Calculated properties

formula & symmetry & case & theory & result \\
\hline
orthorhombic Cs2SeS2 & Cmc21 & neutral Cs interstitial (Cs_i), supercell size: 40 atoms & HSE & calculated largest spacing between adjacent energy levels near the Fermi level 1.953 eV; calculated ε(lowest unoccupied) − ε(highest occupied) 0.000 eV \\
SrZn2F6 & C2/m & neutral Zn vacancy, 36-atom cell & HSE & calculated largest spacing between adjacent energy levels near the Fermi level 5.870 eV; calculated ε(lowest unoccupied) − ε(highest occupied) 0.026 eV; largest on-site spin moment 0.265 μ_B \\